Within HSE06 + SOC, AgInZrS4 [Imma] is found to have an equilibrium electron-hole pair density of the undoped crystal at 900 K of 1.4e+16 per cm³.